First-principles data

DFT (PBE) run on ZnGeTe2 (space group P4/mmm) finished: formation energy = -0.13 eV per atom
PBEsol+D3(BJ) run on MgZn₄SnO₆ (space group P3m1) (remark: doubtful: it includes the strain energy of another functional's geometry) finished: formation energy = -1.58 eV per atom
DFT (PBE) run on BaTiO2S (space group Pm) finished: formation energy = -2.52 eV per atom
AM05 run on Ti₂NbCN₂ (space group P3m1) (remark: doubtful: it includes the strain energy of another functional's geometry) finished: formation energy = -1.37 eV per atom
DFT (PBEsol) run on Ni3PtSeTe3 (space group P3m1) (remark: doubtful) finished: formation energy = -0.22 eV per atom
DFT (PBE) run on Ge2SSe (space group P4/mmm) (remark: doubtful: it includes the strain energy of another functional's geometry) finished: formation energy = -0.18 eV per atom
DFT-LDA run on Rb₂Cs₂PBr (space group R3̄m) finished: formation energy = -0.83 eV per atom
r2SCAN meta-GGA run on ZrSnS₄ (space group P3̄m1) (remark: doubtful: it includes the strain energy of another functional's geometry) finished: formation energy = -1.18 eV per atom
DFT (PBE) run on CsAuC₂N₂ (space group R3̄) finished: formation energy = -0.16 eV per atom
DFT-LDA run on Co₃Pt₂ (space group C2/m) (remark: doubtful: it includes the strain energy of another functional's geometry) finished: formation energy = -0.02 eV per atom
PET-OMAD-S (machine-learned potential) run on WSeTe (space group Pnnm) (remark: doubtful: it includes the strain energy of another functional's geometry) finished: formation energy = -0.31 eV per atom
DFT (PBEsol) run on InCuGa₂O₄ (space group P6̄m2) finished: formation energy = -1.47 eV per atom
DFT (PBE) run on Hf₂GeSiO₈ (space group Cmmm) (remark: doubtful: it includes the strain energy of another functional's geometry) finished: formation energy = -2.65 eV per atom
MACE-MPA-0 (machine-learned potential) run on Ta2Si (space group P-3m1) finished: formation energy = 0.00 eV per atom [measured: Ta2Si (tetragonal, I4/mcm): formation enthalpy -125.6 kJ/mol]
DFT (PBEsol) run on AgSi₂ (space group I4/mcm) finished: formation energy = 0.44 eV per atom
DFT-LDA run on SnCdO₂ (space group P4mm) finished: formation energy = -1.06 eV per atom
rev-vdW-DF2 run on Pb₂Si₄C₅Ge (space group P3m1) finished: formation energy = 0.34 eV per atom
PET-OMat-S (machine-learned potential) run on ScTl₂GaSe₄ (space group P2/m) finished: formation energy = -0.81 eV per atom
r2SCAN+SOC run on ZrTe2I2, sheet (remark: doubtful: it includes the strain energy of another functional's geometry) finished: formation energy = -0.93 eV per atom
DFT (PBEsol) run on CaPbZr₂O₆ (space group P4/mmm) (remark: doubtful: it includes the strain energy of another functional's geometry) finished: formation energy = -2.83 eV per atom
PET-OMat-S (machine-learned potential) run on Cs2SnGeI6 (space group P4/m) finished: formation energy = -1.01 eV per atom
DFT (PBE) run on Li4YTaO6 (space group C2) finished: formation energy = -2.69 eV per atom
DFT (PBEsol) run on In3GaTe4 (space group Cmmm) finished: formation energy = -0.26 eV per atom
PET-OMat-S (machine-learned potential) run on Ga₂PAs (space group R3m) finished: formation energy = -0.37 eV per atom
MS2 run on NaPt₄Sb₂ (space group R3̄m) (remark: doubtful: it includes the strain energy of another functional's geometry) finished: formation energy = -0.28 eV per atom
PET-OMat-S (machine-learned potential) run on MgZnTe₂ (space group P4̄m2) finished: formation energy = -0.66 eV per atom
DFT (PBE) run on VNbN₂ (space group P321) (remark: doubtful: it includes the strain energy of another functional's geometry) finished: formation energy = -1.25 eV per atom
DFT-LDA run on HfTe5, sheet (remark: doubtful: it includes the strain energy of another functional's geometry) finished: formation energy = -0.38 eV per atom
PBEsol+D3 run on SiO₂ (space group C2/c) (remark: doubtful: it relaxed to a cell whose proportions differ from the given one's by over 8%) finished: formation energy = -2.83 eV per atom [measured: SiO2 (cristobalite): formation enthalpy -909.5 kJ/mol (298 K, marked uncertain)]
PET-OMat-S (machine-learned potential) run on W₂C (space group Pbcn) finished: formation energy = -0.04 eV per atom [measured: W2C (phase not stated): formation enthalpy -6.3 kcal/mol (298 K, combustion calorimetry)]
MACE-MPA-0 (machine-learned potential) run on CuCr₂S₂Te₂ (space group Cm) finished: formation energy = -0.39 eV per atom
DFT (PBE) run on Mn₃RhN (space group Pm3̄m) (remark: doubtful: a missing or small moment may come from starting with too little spin, or none) finished: formation energy = -0.13 eV per atom